First-principles data

At the PBEsol level, the (11-20) surface of Ru$_{2}$BiO$_{6}$ (ruthenium bismuth oxide) in P-31m, #162 (d$_{slab}$ = 5.2 Å) shows a specific surface energy of 1.09 J/m². According to r2SCAN, the (101) surface of Nb-V-W compound NbV$_{5}$W$_{4}$ in P4/mmm, #123 (d$_{slab}$ = 12.0 Å) has a specific surface energy of 3.28 J/m². According to r2SCAN-L, the Ta-Pt-Pd compound Ta$_{2}$PtPd$_{4}$ in C2/m, #12 has an electronic density of states near the Fermi level (within about 0.2 eV) of 0.532 states/eV per atom. According to r2SCAN, Sc$_{5}$CuSe$_{2}$S$_{6}$ in R3m, #160 has an E$_{form}$ of -1.91 eV atom⁻¹. At the PBEsol level, HfNb$_{6}$MoN$_{8}$ (hafnium niobium molybdenum nitride) in Pmm2, #25 shows an electronic density of states near the Fermi level (within about 0.4 eV) of 0.277 states/eV per atom. According to PBEsol, AgCuAsO$_{4}$ in I-4, #82 (remark: doubtful: the moment doesn't fit the electron count, so bands are partly filled on this k-mesh) has a maximum local spin moment of 0.514 μB. According to PBEsol, the (11-20) surface of Fe-Pd compound FePd$_{3}$ in R-3m, #166 (d$_{slab}$ = 5.4 Å) has a vacuum work function of 4.86 eV. According to PBEsol, ordered Hf$_{0.5}$Ti$_{0.5}$CuGe$_{2}$ in P4mm, #99 has an electronic density of states near the Fermi level (within about 0.4 eV) of 0.406 states/eV per atom. According to HSE06, Ti$_{4}$Hf$_{3}$C$_{3}$N$_{4}$ in I4mm, #107 has an E$_{form}$ of -1.45 eV atom⁻¹. According to HSE06, the (110) surface of W-Al compound WAl in Fd-3m, #227 (d$_{slab}$ = 8.8 Å) has an electronic density of states near the Fermi level (within about 0.2 eV) of 0.414 states/eV per atom. According to HISS, D022 TiAl3 in I4/mmm has an electronic density of states near the Fermi level (within about 0.4 eV) of 0.319 states/eV per atom. According to r2SCAN, a neutral missing tin atom (V$_{\mathrm{Sn}}$) in Pt-Ga-Sn compound Pt$_{4}$GaSn in P4/mmm, #123 (24-atom supercell, referenced to the pure elements) has a formation enthalpy of 3.88 eV. At the PBEsol level, Ag3Cu2 in P4/mmm (remark: without LO-TO splitting) shows a top zone-centre optical mode of 229 cm-1. At the r2SCAN+SOC level, lead replacing silicon (Pb$_{\mathrm{Si}}$) (site 3 of 3) in Sr$_{2}$Pd$_{3}$ZnSi$_{4}$ (strontium palladium zinc silicide) in C222, #21 (1 of 12 replaced) shows an electronic density of states near the Fermi level (within about 0.4 eV) of 0.375 states/eV per atom. According to HISS+SOC, a SrTeO$_{4}$(010) slab in P2/c, #13 (d$_{slab}$ = 12.1 Å) has a calculated band gap of 4.82 eV. According to PET-MAD-S 1.6 (machine-learned potential), a neutral missing platinum atom (V$_{\mathrm{Pt}}$) (site 2 of 2) in Zr$_{2}$Pt$_{3}$Se$_{10}$ (zirconium platinum selenide) in P-3m1, #164 (45-atom supercell, referenced to the pure elements) (remark: doubtful: it includes the strain energy of another functional's geometry) has a formation enthalpy of 3.77 eV. According to PBEsol+DMFT, Ni$_{2}$CuTeS$_{5}$ in Cm, #8 has a largest local d moment surviving at long times in the paramagnet of 0.074 μB, a largest equal-time local magnetic moment of any d shell of 1.089 μB and a quasiparticle mass renormalisation of 1.082. At the LDA level, hexagonal FeGe in P6/mmm, #191 shows an electronic density of states near the Fermi level (within about 0.2 eV) of 0.878 states/eV per atom, a degree of spin polarisation around E$_{F}$ of -64.44 % and a maximum local spin moment of 1.190 μB. When it is measured, the ordered moment is 1.7 μB (hexagonal, for Fe, neutron diffraction). At the r2SCAN level, arsenic replacing sulfur (As$_{\mathrm{S}}$) (site 1 of 4) in W$_{3}$SnS$_{4}$Se$_{4}$ in Pm, #6 (1 of 8 replaced) shows an electronic density of states near the Fermi level (within about 0.4 eV) of 0.331 states/eV per atom. At the PBEsol level, a (10-10) film of Ti3Ni3GeSi2 (about 10 Å thick (on the ordered crystal's own axes), with V for the outermost Si) shows a vacuum work function of 3.58 eV. At the vdW-DF level, a CaGeO$_{3}$ perovskite(001) slab in Pnma, #62 (d$_{slab}$ = 7.9 Å) shows an E$_{vac}$ − E$_{CBM}$ of 4.48 eV. According to PET-OMat-S (machine-learned potential), a neutral Li interstitial in Sn3Si13 in Cm (32-atom cell, Si-rich) has a formation enthalpy of 0.18 eV. At the DD-r2SCANH level, a neutral niobium-on-sodium antisite (Nb$_{\mathrm{Na}}$) in Na$_{3}$NbSe$_{4}$ (sodium niobium selenide) in I-43m, #217 (calculated in a cell of 32 atoms) (remark: doubtful) shows a calculated largest energy gap near the Fermi level of 0.669 eV. According to HSE06, the (11-20) surface of NaRhSe$_{2}$ (sodium rhodium selenide) in R-3m, #166 (d$_{slab}$ = 3.8 Å) (remark: doubtful) has a vacuum work function of 4.44 eV.